Relaxed structures from a DFT study of interstitial O near the interface of amorphous Al2O3 on amorphous InGa3Zn2O8

They can include metastable forms and reference structures, such as a clean host or a free molecule. Learned potentials proposed many of the starting structures, and made any amorphous part.

A periodic cell (Al52Ga30In10O159Zn20), relaxed in r2SCAN:
271
Lattice="11 0 0 0 11 0 0 0 25.3497" pbc="T T T"
Ga 8.37 3.909 0.241
O 7.878 9.388 0.239
O 0.295 9.925 0.303
In 2.524 3.909 0.439
Zn 7.575 0.34 0.714
Zn 3.622 0.675 0.677
O 5.627 7.207 0.758
Ga 9.598 9.102 0.936
Ga 5.55 5.243 0.962
Ga 3.442 7.351 1.007
O 5.805 3.195 1.213
O 3.693 5.479 1.161
O 8.964 5.464 1.166
O 1.523 7.741 1.206
In 10.995 6.201 1.251
O 8.981 2.818 1.621
O 3.008 2.29 1.668
Zn 10.923 2.88 1.702
O 3.307 10.103 1.726
O 0.38 1.003 1.781
Zn 1.456 9.715 1.915
O 8.994 10.564 2.146
O 6.273 0.338 2.172
O 0.802 4.466 2.315
O 9.871 7.8 2.328
Ga 6.035 2.081 2.615
O 6.012 5.496 2.802
Zn 8.315 6.395 2.775
O 3.934 7.821 2.784
O 7.269 7.985 3.124
Ga 10.302 0.381 3.166
Zn 8.68 3.654 3.289
Ga 5.627 7.275 3.318
Ga 2.818 1.995 3.443
Ga 3.861 9.849 3.449
In 7.292 10.004 3.463
O 0.385 9.831 3.607
O 7.274 2.418 3.947
O 4.644 2.518 3.859
Zn 4.775 4.553 3.894
O 0.959 6.712 3.861
Ga 10.722 8.068 3.956
O 2.869 0.331 4.125
Ga 1.27 4.805 4.068
O 10.002 1.847 4.294
O 8.716 5.22 4.31
Zn 2.803 7.124 4.323
O 5.426 9.762 4.402
O 1.752 2.935 4.562
O 3.111 5.196 4.67
O 8.655 10.658 4.938
O 2.957 8.901 5.04
Zn 1.616 10.338 5.134
Ga 8.305 1.496 5.221
O 5.157 7.202 5.151
Ga 5.478 2.417 5.559
O 5.893 4.226 5.611
O 10.037 7.972 5.623
O 0.52 4.686 5.809
Zn 10.684 2.911 5.863
Ga 4.628 8.832 5.971
O 6.647 1.121 6.128
In 7.798 4.97 6.208
Zn 4.796 5.83 6.388
O 8.744 2.841 6.51
In 2.438 3.834 6.507
Zn 10.748 6.31 6.591
O 4.028 2.393 6.721
In 9.108 9.531 6.685
O 0.568 10.262 6.692
O 4.527 10.418 7.004
O 7.07 9.121 7.204
O 0.945 2.45 7.428
Ga 6.307 10.778 7.396
O 9.195 5.699 7.479
O 1.366 7.008 7.453
O 6.311 5.962 7.626
O 3.647 5.043 7.73
Zn 1.467 0.573 7.758
O 4.218 8.011 7.773
Ga 0.873 8.702 7.75
O 8.819 0.206 8.08
Ga 4.403 1.877 8.438
O 10.117 8.748 8.4
In 8.007 2.188 8.476
O 6.088 1.137 8.699
Zn 2.905 6.666 8.684
Ga 3.845 9.741 8.676
In 6.173 7.772 8.764
O 3.105 0.695 8.883
Ga 5.426 4.778 8.92
O 2.021 9.447 8.935
O 7.108 3.963 9.107
Ga 0.361 2.721 9.194
Zn 8.758 5.124 9.249
O 9.642 3.208 9.521
O 5.481 9.659 9.631
O 0.227 0.842 9.653
O 4.467 3.247 9.66
O 1.605 3.919 9.834
Ga 9.512 7.825 9.848
Ga 9.549 10.936 9.801
O 4.858 6.257 9.919
O 7.802 7.173 9.92
O 10.162 6.195 10.317
Zn 1.874 0.019 10.358
O 8.156 1.008 10.533
Zn 6.248 0.228 10.559
O 2.269 6.854 10.698
Ga 3.061 3.277 10.84
O 9.745 9.411 10.902
In 0.785 5.354 11.223
O 2.989 9.806 11.316
O 2.378 1.708 11.536
In 9.147 2.62 11.61
Zn 7.708 6.257 11.715
Ga 4.276 6.385 11.683
Ga 2.19 8.31 11.907
O 5.231 1.057 12.008
O 3.491 4.635 12.041
O 0.004 3.493 12.104
O 8.227 4.462 12.164
O 5.957 6.898 12.355
Zn 3.603 0.183 12.539
O 10.205 0.968 12.601
Ga 9.804 8.971 12.722
Ga 0.967 1.493 12.815
O 8.4 7.785 12.878
O 0.585 8.26 12.918
O 3.456 7.494 13.014
Ga 6.097 1.904 13.342
O 0.683 5.602 13.318
O 1.902 0.009 13.501
O 7.954 2.058 13.498
Ga 6.657 8.242 13.459
O 6.001 3.708 13.683
O 6.499 10.046 13.713
Al 7.852 4.071 13.846
Zn 4.137 4.223 13.767
Al 0.167 4.022 13.879
O 1.294 2.689 14.128
Ga 9.187 0.763 14.276
Al 0.72 7.049 14.258
O 9.623 9.911 14.273
O 9.552 3.842 14.636
O 7.544 5.605 14.785
Al 3.745 7.555 14.833
O 4.22 5.752 15.042
O 5.444 1.392 15.053
O 5.806 7.64 15.076
O 3.373 9.354 15.109
O 10.309 7.28 15.25
Al 1.972 10.525 15.17
O 2.097 6.868 15.287
Al 6.374 10.858 15.252
O 10.612 0.918 15.488
O 3.335 3.488 15.519
Al 5.915 5.82 15.618
O 7.963 0.392 15.812
O 0.872 4.363 15.849
Al 8.753 6.553 15.758
Al 9.982 9.017 15.804
Al 1.675 2.6 15.888
Al 2.554 5.213 15.884
O 0.704 9.579 16.04
O 2.388 0.982 16.082
O 8.318 8.286 16.11
Al 4.84 2.729 16.163
O 10.854 2.034 16.377
Al 9.909 3.68 16.444
O 5.894 4.149 16.476
O 5.739 9.836 16.505
Al 6.628 8.274 16.728
Al 4.078 9.394 16.748
O 9.071 5.238 16.929
O 8.228 2.888 16.953
O 4.124 7.677 17.017
O 6.79 6.421 17.147
Al 8.06 1.198 17.407
Al 7.415 4.426 17.37
O 2.676 5.357 17.628
O 4.447 1.969 17.661
O 2.951 10.215 17.694
O 1.773 2.68 17.831
Al 1.182 9.643 17.8
Al 2.802 1.058 17.949
O 10.465 3.564 18.239
Al 2.975 7.021 18.185
O 10.339 9.159 18.237
O 6.65 0.639 18.319
O 1.522 7.992 18.282
O 9.454 0.837 18.447
Al 1.332 4.395 18.426
Al 0.041 1.85 18.452
O 6.935 8.584 18.455
O 1.014 0.279 18.569
O 0.247 5.795 18.647
Al 7.362 6.887 18.925
Al 9.59 5.119 19.002
Al 10.867 7.502 19.01
O 7.631 4.817 19.081
O 9.102 6.912 19.104
Al 5.268 1.595 19.216
Al 6.489 10.111 19.386
Al 9.556 10.309 19.375
O 3.533 0.976 19.682
O 4.843 9.393 19.683
O 3.586 6.834 19.811
O 6.079 2.962 20.134
O 2.004 4.31 20.134
O 6.082 6.485 20.088
O 0.581 1.965 20.213
O 8.062 10.089 20.243
Al 1.076 0.224 20.477
Al 6.261 4.746 20.534
O 5.856 0.512 20.628
O 2.189 9.802 20.61
O 9.894 4.749 20.715
O 0.287 7.545 20.736
Al 5.025 7.87 20.663
Al 3.874 10.504 20.688
O 10.527 10.418 20.809
Al 3.061 5.552 20.88
Al 1.407 3.058 21.264
O 4.494 4.65 21.418
Al 6.685 1.868 21.486
Al 0.16 5.866 21.581
Al 1.829 8.208 21.566
O 6.359 8.596 21.664
O 3.695 8.252 21.902
Al 7.719 9.592 21.912
O 8.361 2.378 21.988
O 7.294 4.918 22.046
O 1.914 6.305 21.981
Al 8.977 4.247 22.173
O 1.111 0.486 22.278
O 2.801 2.486 22.263
O 0.521 4.008 22.422
O 4.028 10.967 22.489
Al 10.734 10.236 22.611
Al 4.24 3.428 22.677
O 9.212 9.087 22.738
O 9.888 6.058 22.811
O 7.219 0.119 22.876
O 5.733 2.494 22.854
Al 2.594 0.862 23.054
O 0.933 8.902 23.065
Al 8.545 1.386 23.476
Al 6.666 5.799 23.461
O 5.092 6.424 23.461
Al 4.303 7.947 23.501
Al 5.487 10.827 23.533
Al 9.337 7.505 23.57
O 10.049 0.51 23.901
O 9.338 3.783 23.963
Al 0.102 3.993 24.094
O 7.67 7.137 24.068
O 5.465 9.174 24.179
O 4.122 3.516 24.439
O 2.172 0.574 24.706
O 2.971 8.042 24.653
Al 5.774 2.62 24.777
O 6.705 4.602 24.839
Al 1.146 8.426 24.8
O 5.189 0.891 24.905
O 7.599 1.942 24.88
O 0.989 5.194 25.01
O 10.361 7.733 25.004
O 0.578 2.622 25.106
Al 6.66 8.217 25.09
Al 0.468 0.777 25.252

A periodic cell (Al52Ga30In10O159Zn20), relaxed in r2SCAN:
271
Lattice="11 0 0 0 11 0 0 0 25.3497" pbc="T T T"
Ga 8.366 3.9 0.241
O 7.872 9.374 0.231
O 0.284 9.901 0.292
In 2.517 3.898 0.436
Zn 7.556 0.322 0.713
Zn 3.603 0.666 0.664
O 5.627 7.194 0.759
Ga 9.588 9.085 0.931
Ga 5.546 5.234 0.965
Ga 3.427 7.337 1.008
O 5.787 3.183 1.213
O 3.688 5.467 1.158
O 8.948 5.458 1.171
In 10.98 6.184 1.24
O 1.51 7.721 1.198
O 8.979 2.815 1.626
O 2.99 2.277 1.667
Zn 10.923 2.863 1.695
O 3.291 10.099 1.724
O 0.364 0.982 1.767
Zn 1.442 9.698 1.907
O 8.983 10.547 2.146
O 6.269 0.333 2.183
O 0.791 4.457 2.315
O 9.867 7.789 2.327
Ga 6.033 2.078 2.618
O 6.007 5.492 2.805
Zn 8.306 6.391 2.782
O 3.923 7.815 2.781
O 7.263 7.982 3.132
Ga 10.291 0.371 3.159
Zn 8.68 3.658 3.29
Ga 5.618 7.274 3.314
Ga 2.815 1.995 3.446
Ga 3.85 9.85 3.446
In 7.287 10 3.476
O 0.377 9.823 3.604
O 4.64 2.522 3.862
Zn 4.772 4.556 3.903
O 0.954 6.709 3.871
O 7.27 2.425 3.951
Ga 10.712 8.061 3.961
O 2.861 0.33 4.127
Ga 1.263 4.803 4.068
O 10.003 1.841 4.288
O 8.716 5.221 4.319
Zn 2.8 7.123 4.331
O 5.415 9.762 4.4
O 1.746 2.933 4.566
O 3.105 5.192 4.673
O 8.654 10.659 4.946
O 2.947 8.903 5.041
O 5.14 7.207 5.147
Zn 1.601 10.336 5.13
Ga 8.308 1.5 5.221
Ga 5.484 2.425 5.56
O 5.898 4.235 5.621
O 10.043 7.984 5.64
O 0.521 4.687 5.816
Zn 10.696 2.904 5.858
Ga 4.618 8.839 5.971
O 6.649 1.128 6.128
In 7.807 4.969 6.224
Zn 4.803 5.84 6.397
O 8.756 2.84 6.511
In 2.442 3.846 6.51
Zn 10.752 6.312 6.599
O 4.033 2.405 6.724
In 9.12 9.547 6.705
O 0.564 10.277 6.699
O 4.532 10.428 7.003
O 7.082 9.138 7.212
O 0.951 2.453 7.437
Ga 6.311 10.79 7.398
O 9.204 5.701 7.494
O 1.361 7.025 7.461
O 6.317 5.987 7.631
O 3.648 5.059 7.737
Zn 1.493 0.582 7.752
O 4.221 8.024 7.779
Ga 0.869 8.717 7.762
O 8.83 0.222 8.101
Ga 4.42 1.893 8.44
In 8.024 2.201 8.486
O 10.128 8.795 8.452
O 6.103 1.149 8.703
Zn 2.901 6.68 8.692
Ga 3.855 9.754 8.678
In 6.186 7.793 8.769
O 3.12 0.713 8.887
Ga 5.438 4.799 8.924
O 2.03 9.474 8.928
O 7.12 3.981 9.08
Ga 0.361 2.728 9.201
Zn 8.774 5.14 9.272
O 9.648 3.221 9.543
O 5.487 9.676 9.633
O 0.23 0.86 9.693
O 4.481 3.265 9.658
O 1.598 3.931 9.848
Ga 9.559 10.938 9.819
O 4.875 6.276 9.931
O 7.819 7.232 9.934
Ga 9.538 7.866 9.91
Zn 1.884 0.028 10.354
O 10.159 6.215 10.353
Zn 6.265 0.237 10.565
O 8.174 1.021 10.56
O 2.243 6.876 10.682
Ga 3.072 3.302 10.83
O 9.762 9.447 10.973
In 0.788 5.361 11.245
O 2.991 9.819 11.32
O 2.402 1.727 11.529
In 9.146 2.632 11.644
Zn 7.734 6.323 11.714
Ga 4.309 6.403 11.697
Ga 2.185 8.319 11.899
O 5.264 1.058 12.027
O 3.494 4.66 12.028
O 10.998 3.494 12.14
O 8.189 4.496 12.105
O 5.983 6.949 12.36
Zn 3.622 0.203 12.529
O 10.212 0.971 12.704
Ga 0.984 1.513 12.786
Ga 9.826 9.058 12.825
O 8.444 7.828 12.948
O 0.593 8.287 12.94
O 3.452 7.499 13.002
O 0.741 5.603 13.338
Ga 6.136 1.914 13.357
O 1.922 0.032 13.507
O 7.99 2.126 13.544
Ga 6.681 8.256 13.505
O 5.991 3.722 13.639
O 6.542 10.062 13.735
Zn 4.133 4.212 13.75
Al 7.808 4.168 13.798
Al 0.173 4.038 13.931
O 1.285 2.662 14.132
Al 0.732 7.066 14.262
Ga 9.206 0.807 14.367
O 9.702 9.98 14.423
O 9.499 4.163 14.592
O 7.46 5.668 14.768
Al 3.742 7.547 14.82
O 4.194 5.752 15.004
O 5.491 1.404 15.065
O 5.77 7.66 15.09
O 3.422 9.338 15.102
Al 2.075 10.528 15.162
O 2.095 6.871 15.304
O 10.356 7.297 15.3
Al 6.393 10.858 15.278
O 3.339 3.482 15.493
Al 5.862 5.851 15.634
O 10.063 1.992 15.65
Al 8.787 6.52 15.669
O 0.861 4.281 15.841
O 7.98 0.379 15.85
Al 1.728 2.522 15.87
Al 2.539 5.189 15.856
O 2.616 0.968 16.047
Al 10.012 9.002 15.972
O 0.757 9.664 16.029
O 8.31 8.228 16.092
Al 4.839 2.728 16.16
O 0.2 1.466 16.372
Al 9.756 3.684 16.385
O 5.829 4.186 16.455
O 5.766 9.826 16.526
Al 6.648 8.253 16.743
Al 4.112 9.364 16.752
O 8.998 5.256 16.939
O 8.082 2.935 17.003
O 4.11 7.653 17.022
O 6.702 6.412 17.196
Al 8.041 1.232 17.423
Al 7.314 4.49 17.39
O 2.655 5.331 17.602
O 4.498 2.001 17.684
O 2.996 10.195 17.704
O 1.818 2.63 17.816
Al 1.242 9.637 17.768
Al 2.885 1.049 17.943
O 10.448 3.478 18.1
O 10.283 9.135 18.072
Al 2.953 6.991 18.168
O 1.494 7.973 18.244
O 6.655 0.625 18.338
O 9.455 0.82 18.412
Al 0.075 1.783 18.368
Al 1.308 4.345 18.362
O 6.954 8.579 18.467
O 1.035 0.217 18.578
O 0.21 5.743 18.573
Al 7.348 6.881 18.949
Al 9.555 5.093 18.954
Al 10.854 7.455 18.954
O 7.599 4.838 19.101
O 9.097 6.903 19.104
Al 5.3 1.592 19.232
Al 9.552 10.28 19.316
Al 6.495 10.099 19.395
O 3.564 0.966 19.677
O 4.848 9.381 19.685
O 3.555 6.82 19.798
O 1.959 4.298 20.101
O 6.064 6.483 20.115
O 0.572 1.934 20.163
O 6.095 2.954 20.153
O 8.078 10.085 20.235
Al 1.073 0.192 20.449
Al 6.252 4.741 20.549
O 5.869 0.5 20.646
O 2.208 9.782 20.609
O 9.888 4.711 20.663
O 0.305 7.51 20.673
Al 5.014 7.863 20.668
O 10.543 10.34 20.749
Al 3.884 10.498 20.685
Al 3.037 5.523 20.854
Al 1.373 3.033 21.228
O 4.471 4.627 21.406
Al 6.691 1.861 21.502
Al 0.15 5.842 21.531
Al 1.831 8.179 21.542
O 6.352 8.604 21.66
O 3.689 8.216 21.904
Al 7.718 9.59 21.902
O 8.367 2.363 22
O 7.296 4.9 22.048
O 1.895 6.271 21.967
O 1.087 0.463 22.248
O 2.773 2.471 22.242
Al 8.992 4.236 22.159
O 0.473 3.967 22.398
O 4.018 10.956 22.487
Al 10.728 10.203 22.575
Al 4.218 3.405 22.668
O 9.21 9.07 22.719
O 9.872 6.05 22.752
O 7.218 0.104 22.884
O 5.721 2.484 22.858
Al 2.569 0.843 23.032
O 0.924 8.869 23.041
Al 8.541 1.362 23.482
Al 6.668 5.776 23.463
O 5.094 6.404 23.464
Al 9.333 7.484 23.547
Al 4.297 7.922 23.504
Al 5.478 10.809 23.531
O 10.046 0.484 23.886
O 9.331 3.799 23.968
Al 0.097 3.967 24.083
O 7.67 7.119 24.061
O 5.456 9.155 24.177
O 4.102 3.491 24.431
O 2.961 8.023 24.649
O 2.156 0.552 24.686
Al 5.764 2.608 24.776
O 6.696 4.584 24.842
Al 1.135 8.403 24.784
O 5.186 0.874 24.907
O 7.597 1.929 24.883
O 0.98 5.172 24.998
O 10.353 7.706 24.987
O 0.566 2.598 25.097
Al 6.657 8.199 25.082
Al 0.453 0.753 25.238

A periodic cell (Al52Ga30In10O159Zn20), relaxed in r2SCAN:
271
Lattice="11 0 0 0 11 0 0 0 25.3497" pbc="T T T"
Ga 8.366 3.899 0.241
O 7.872 9.374 0.231
O 0.284 9.901 0.292
In 2.518 3.898 0.437
Zn 7.557 0.322 0.714
Zn 3.603 0.666 0.664
O 5.628 7.194 0.759
Ga 9.588 9.085 0.931
Ga 5.546 5.234 0.965
Ga 3.427 7.337 1.008
O 5.787 3.183 1.213
O 3.688 5.467 1.158
O 8.948 5.458 1.172
In 10.98 6.184 1.24
O 1.51 7.721 1.198
O 8.979 2.815 1.626
O 2.99 2.277 1.667
Zn 10.923 2.863 1.695
O 3.291 10.099 1.724
O 0.364 0.982 1.767
Zn 1.442 9.698 1.907
O 8.983 10.547 2.146
O 6.268 0.333 2.183
O 0.791 4.457 2.315
O 9.867 7.789 2.327
Ga 6.032 2.078 2.619
O 6.007 5.492 2.805
Zn 8.306 6.391 2.782
O 3.923 7.815 2.781
O 7.263 7.982 3.132
Ga 10.291 0.371 3.159
Zn 8.68 3.658 3.29
Ga 5.618 7.274 3.314
Ga 2.815 1.995 3.446
Ga 3.85 9.85 3.446
In 7.287 10 3.476
O 0.377 9.823 3.604
O 4.64 2.521 3.862
Zn 4.772 4.556 3.903
O 0.954 6.709 3.872
O 7.27 2.424 3.951
Ga 10.712 8.061 3.961
O 2.86 0.33 4.128
Ga 1.264 4.803 4.068
O 10.003 1.841 4.289
O 8.716 5.22 4.319
Zn 2.8 7.123 4.331
O 5.415 9.762 4.401
O 1.746 2.933 4.566
O 3.105 5.192 4.673
O 8.653 10.659 4.946
O 2.947 8.903 5.042
O 5.14 7.207 5.147
Zn 1.601 10.335 5.13
Ga 8.307 1.5 5.221
Ga 5.483 2.425 5.56
O 5.897 4.235 5.621
O 10.043 7.984 5.64
O 0.521 4.687 5.816
Zn 10.696 2.904 5.858
Ga 4.618 8.839 5.971
O 6.65 1.128 6.129
In 7.806 4.969 6.224
Zn 4.803 5.841 6.396
O 8.756 2.84 6.511
In 2.442 3.846 6.51
Zn 10.751 6.311 6.599
O 4.032 2.405 6.724
In 9.119 9.546 6.704
O 0.564 10.277 6.699
O 4.532 10.428 7.004
O 7.081 9.137 7.211
O 0.95 2.454 7.437
Ga 6.311 10.79 7.399
O 9.203 5.702 7.494
O 1.36 7.026 7.461
O 6.317 5.987 7.631
O 3.648 5.06 7.737
Zn 1.492 0.582 7.752
O 4.221 8.024 7.779
Ga 0.868 8.718 7.762
O 8.828 0.221 8.101
Ga 4.419 1.893 8.44
In 8.023 2.201 8.486
O 10.127 8.796 8.453
O 6.102 1.149 8.704
Zn 2.9 6.681 8.692
Ga 3.854 9.754 8.678
In 6.185 7.793 8.769
O 3.119 0.713 8.887
Ga 5.437 4.799 8.924
O 2.029 9.474 8.928
O 7.119 3.981 9.08
Ga 0.36 2.728 9.201
Zn 8.773 5.14 9.271
O 9.647 3.221 9.543
O 5.487 9.676 9.633
O 0.229 0.859 9.692
O 4.48 3.265 9.658
O 1.597 3.931 9.848
Ga 9.559 10.938 9.818
O 4.874 6.275 9.932
O 7.818 7.232 9.934
Ga 9.537 7.865 9.91
Zn 1.883 0.028 10.353
O 10.158 6.214 10.353
Zn 6.265 0.237 10.566
O 8.174 1.02 10.56
O 2.241 6.876 10.681
Ga 3.071 3.302 10.83
O 9.761 9.447 10.973
In 0.787 5.361 11.245
O 2.99 9.819 11.32
O 2.401 1.727 11.529
In 9.146 2.631 11.644
Zn 7.735 6.323 11.714
Ga 4.31 6.402 11.698
Ga 2.185 8.319 11.898
O 5.264 1.058 12.027
O 3.495 4.66 12.028
O 10.997 3.493 12.14
O 8.189 4.496 12.105
O 5.983 6.949 12.36
Zn 3.622 0.202 12.529
O 10.212 0.97 12.704
Ga 0.984 1.512 12.786
Ga 9.826 9.058 12.825
O 8.444 7.828 12.948
O 0.593 8.287 12.94
O 3.452 7.499 13.002
O 0.74 5.603 13.338
Ga 6.136 1.913 13.357
O 1.922 0.032 13.507
O 7.99 2.125 13.544
Ga 6.681 8.255 13.505
O 5.991 3.721 13.64
O 6.543 10.062 13.736
Zn 4.133 4.211 13.75
Al 7.808 4.167 13.798
Al 0.173 4.038 13.931
O 1.285 2.662 14.132
Al 0.732 7.066 14.262
Ga 9.206 0.807 14.367
O 9.702 9.98 14.423
O 9.499 4.163 14.593
O 7.46 5.668 14.768
Al 3.742 7.546 14.82
O 4.194 5.752 15.004
O 5.491 1.404 15.065
O 5.77 7.66 15.09
O 3.422 9.338 15.102
Al 2.075 10.527 15.162
O 2.095 6.87 15.304
O 10.356 7.296 15.3
Al 6.393 10.858 15.278
O 3.339 3.482 15.493
O 10.063 1.992 15.65
Al 5.861 5.851 15.634
Al 8.787 6.52 15.669
O 0.862 4.281 15.841
O 7.98 0.378 15.851
Al 1.728 2.522 15.87
Al 2.539 5.189 15.856
O 2.616 0.968 16.048
Al 10.012 9.002 15.972
O 0.757 9.663 16.029
O 8.31 8.228 16.092
Al 4.84 2.728 16.16
O 0.2 1.466 16.371
Al 9.756 3.684 16.385
O 5.829 4.186 16.455
O 5.766 9.826 16.526
Al 6.648 8.253 16.743
Al 4.112 9.364 16.752
O 8.998 5.256 16.939
O 8.082 2.935 17.003
O 4.11 7.653 17.023
O 6.702 6.412 17.196
Al 8.041 1.232 17.424
Al 7.314 4.49 17.39
O 2.655 5.33 17.602
O 4.498 2.001 17.685
O 2.996 10.195 17.704
O 1.818 2.629 17.815
Al 1.242 9.637 17.768
Al 2.885 1.049 17.943
O 10.448 3.478 18.1
O 10.284 9.134 18.072
Al 2.953 6.991 18.168
O 1.494 7.972 18.244
O 6.655 0.624 18.338
O 9.455 0.82 18.412
Al 0.075 1.782 18.368
Al 1.308 4.345 18.362
O 6.954 8.579 18.467
O 1.035 0.216 18.578
O 0.21 5.742 18.573
Al 7.348 6.88 18.949
Al 9.555 5.093 18.954
Al 10.854 7.455 18.954
O 7.6 4.838 19.101
O 9.097 6.903 19.104
Al 5.3 1.592 19.232
Al 9.552 10.28 19.316
Al 6.496 10.099 19.395
O 3.565 0.966 19.677
O 4.848 9.381 19.685
O 3.555 6.82 19.799
O 1.959 4.297 20.101
O 6.064 6.483 20.115
O 0.572 1.934 20.163
O 6.095 2.954 20.153
O 8.078 10.084 20.235
Al 1.074 0.192 20.449
Al 6.252 4.74 20.549
O 5.869 0.5 20.646
O 2.208 9.782 20.609
O 9.888 4.711 20.663
O 0.305 7.51 20.674
Al 5.014 7.863 20.668
O 10.543 10.34 20.749
Al 3.884 10.497 20.686
Al 3.037 5.522 20.854
Al 1.373 3.033 21.228
O 4.471 4.627 21.406
Al 6.691 1.861 21.502
Al 0.15 5.842 21.531
Al 1.832 8.178 21.543
O 6.353 8.604 21.661
O 3.69 8.216 21.904
Al 7.718 9.59 21.902
O 8.367 2.363 22
O 7.296 4.9 22.048
O 1.895 6.27 21.967
O 1.087 0.463 22.248
O 2.773 2.471 22.242
Al 8.992 4.236 22.159
O 0.474 3.966 22.398
O 4.018 10.955 22.487
Al 10.728 10.203 22.575
Al 4.219 3.405 22.668
O 9.21 9.069 22.719
O 9.872 6.05 22.752
O 7.218 0.104 22.884
O 5.721 2.484 22.858
Al 2.569 0.843 23.032
O 0.924 8.869 23.041
Al 8.541 1.361 23.482
Al 6.668 5.776 23.463
O 5.094 6.403 23.464
Al 9.334 7.484 23.547
Al 4.297 7.922 23.505
Al 5.479 10.809 23.532
O 10.047 0.484 23.886
O 9.331 3.799 23.968
Al 0.097 3.967 24.083
O 7.67 7.119 24.061
O 5.456 9.155 24.177
O 4.102 3.491 24.431
O 2.961 8.022 24.649
O 2.156 0.552 24.687
Al 5.764 2.608 24.776
O 6.697 4.584 24.843
Al 1.135 8.402 24.785
O 5.186 0.874 24.907
O 7.597 1.929 24.883
O 0.981 5.171 24.998
O 10.353 7.706 24.987
O 0.566 2.598 25.098
Al 6.657 8.199 25.082
Al 0.453 0.753 25.238
